Calculated properties

Crystal & Symmetry & Case & Theory & Cell spin magnetic moment [Bohr magnetons] & max. atomic spin moment m$_{s}$ [Bohr magnetons] \\
\hline
orthorhombic SnRb$_{2}$Sb$_{2}$ & Ibam, #72 & neutral point defect V$_{\mathrm{Rb}}$, periodic cell with 30 atoms & r²SCAN & 0.998 & 0.110 \\
trigonal RhBaSbO$_{6}$ & P312, #149 & point defect Pt$_{\mathrm{Rh}}$, 1 out of 6 & r²SCAN & 11 & 1.050 \\